First-principles data

| crystal | system | functional | remark | result |
|---|---|---|---|---|
| clean monoclinic HfO$_{2}$($\bar{1}$11) surface | O atom (in HO2; bonded to O, and to 2 Hf of the surface) of reacted H2O2 (split into HO2 (on Hf) and H (on O)), adsorbed at a surface density of 0.76 × 10¹⁴ per cm² | HSE06 ΔSCF on r²SCAN+rVV10 geometries | its lab check passed, but had no case like this; other products may be lower; less sure, as electrons probably drifted into a level that the hole pulls down | core-level O 1s binding energy (from the vacuum level of the adsorbate-free surface, calibrated to one measured line) 537.51 eV; core-level O 1s binding-energy shift (relative to the substrate's own line) 2.02 eV |
| reaction Ni(iPr-dad)* → Ni* + iPr-dad* on Al/Ni-terminated NiAl(110) | iPr-dad: 1,4-diisopropyl-1,4-diazabutadiene | r²SCAN+rVV10//rev-vdW-DF2 | this method puts whole depositions too far uphill | reaction energy (each species adsorbed separately) 0.28 eV |
| threefold-coordinated Ge atom bonded to two Ge and one O, close to the GeO$_{2}$/Ge(001) interface | 0.9 Å into the Ge from interface 1, total charge -1, reaction: Ge-H + H in a bond of the channel → bare Ge + H2 | DFT (r2SCAN) | one path at one site in one model; the bonds that change differ from those named; not checked against measurements | forward barrier 0.75 eV; reverse barrier 1.08 eV; reaction energy (final less initial state) -0.33 eV |
| reaction Rh(Me-amd)(CO)* → Rh(CO)* + Me-amd* on Si-terminated MnP-type RhSi(011) (axes b < a < c) | Me-amd: N,N'-dimethylacetamidinate | harmonic transition-state theory on RPBE//rev-vdW-DF2 | - | log10 of the forward rate constant in s⁻¹ (200 °C) 8.3; log10 of the forward rate constant in s⁻¹ (300 °C) 9.0; log10 of the forward rate constant in s⁻¹ (400 °C) 9.5; log10 of the backward rate constant in s⁻¹ (300 °C, per site at unit coverages) 7.0 |
| single Co adatom on the Ir(100) surface | - | transition-state theory on PBEsol with r²SCAN+rVV10's prefactor | the same calculation in r2SCAN+rVV10 missed its lab check on barriers; the prefactor is assumed, and may be tenfold off | rate per path of exchange with a surface atom (25 °C) 4.1e-11 s⁻¹; rate per path of exchange with a surface atom (100 °C) 1.8e-06 s⁻¹; rate per path of exchange with a surface atom (250 °C) 0.35 s⁻¹; rate per path of exchange with a surface atom (400 °C) 300 s⁻¹ |
| cassiterite (SnO$_{2}$) | Ge replacing Sn, charge state 0, defect concentration 1×10²⁰ cm⁻³, orientational average | r²SCAN + T-matrix and Boltzmann transport | this method missed its lab check | lattice thermal conductivity at 200 K 68.5 W/(m K); lattice thermal conductivity at 400 K 30.8 W/(m K); lattice thermal conductivity at 600 K 19.8 W/(m K) |
| near-interfacial oxygen vacancy in the SiO$_{2}$/Si(110) system | 2.6 Å from interface 2 in a-SiO$_{2}$, coordinated by 2 Si | hybrid DFT (HSE06) | one site in one model | net spin moment (charge state 0) 0.00 μB; shortest distance across the vacancy, Si-Si (charge state 0) 2.31 Å |
| thermally activated (plasma-free) ALD of MoSi$_{2}$ on tetragonal MoSi$_{2}$(112) with Si termination, exposures in the order MoI$_{4}$, Si$_{2}$Cl$_{6}$, H$_{2}$ | doses: 10 Pa for 2 s then 100 Pa for 10 s then 100 Pa for 10 s, with 5 s purges | a mean-field microkinetic model on r²SCAN+rVV10//rev-vdW-DF2 (worse than guessing on published processes) | this model missed its lab check; growth from the precursor alone may be false; no growth of MoSi2; that may be false, as this functional puts deposition too far uphill; not yet steady | net Mo growth per cycle (100 °C) 0.014 atoms/nm²; net Si growth per cycle (100 °C) -0.014 atoms/nm²; net Mo growth per cycle (300 °C) 0.059 atoms/nm²; net Si growth per cycle (300 °C) 0.00 atoms/nm² |